With r²SCAN+rVV10, we obtain for a free-standing wurtzite (P6_3mc) AlN(0001) slab with 3 cation layers (bare, faces named by its polarization as cut) (remark: not checked against measurements; the film left that phase as it relaxed, and what it became depends on the search) a mean bond length of N bound to 3 cations (at the polarization's positive face) of 1.79 Å and a mean Bader charge of N bound to 3 cations (at the polarization's positive face) of -2.40 e.
Calculations on the removal of one surface atom as Ge(g) on initially bare Ge(100), with buckled dimers (p(2×2)), after adsorbing 9.4 O per nm² (1.28 nm² cell) with RPBE//r²SCAN+rVV10 (remark: not checked against measurements; a rebuilt layer, which a real surface needn't reach; an upper bound) yield a removal energy (at the easiest site found, with any ligands taken from the surface) of 3.94 eV.
Calculations on disorder due to antisite defects in Re2Al intermetallic [I4/mmm] (chemical long-range order 0.74 on a scale from 0 for random to 1 for ordered, stationary atoms, mean over directions) with r²SCAN + Kubo-Greenwood on PBEsol geometries (remark: not checked against measurements; a cell changed shape, which a film might not allow) yield a residual resistivity of 213 μΩ cm.
Calculations on substitutional W on the Ga site plus added H near the a-SiO2/a-InGaZnO4 heterointerface (interface model 2) (z = 6.8 Å into amorphous InGaZnO4, with z = 0 at interface 1) with r²SCAN (remark: one site in one model; includes a wider rearrangement of the stack; an unsure charge correction; not checked against measurements) yield a binding energy (positive if bound) relative to interstitial H 5.0 Å into the amorphous InGaZnO4 (Fermi level at the VBM of amorphous InGaZnO4) of 0.74 eV and a binding energy (positive if bound) relative to interstitial H 5.0 Å into the amorphous InGaZnO4 (Fermi level at the CBM of amorphous InGaZnO4) of 0.74 eV.